Calculated properties

hybrid DFT (HSE06) gives CaHfSe3 in Amm2 a photon energy at which the absorption coefficient reaches 10 μm⁻¹ of 2.077 eV, a R(589 nm) of 30.95 %, a refractive index at 589 nm of 3.427, an extinction coefficient at 589 nm of 0.505, a refractive index at 193 nm of 1.832 and an extinction coefficient at 193 nm of 1.304.